First-principles data

uncovered (110) face of molybdenum, surface Mo atom (bonded to 10 Mo, and to N of the adsorbate; 0.1 Å above the adsorbate-free surface's top heavy atom; one of 2 alike) beside intact adsorbed NH2, 0.89 nm⁻² coverage; r2SCAN+rVV10; length of the shortest molybdenum–molybdenum bond: 2.69 angstrom; longest Mo–Mo bond length: 3.18 angstrom; d(Mo–N_ads): 2.17 angstrom